[r2SCANh] AgAsO3 (R-3, rhombohedral): formation energy = -1.00 eV per atom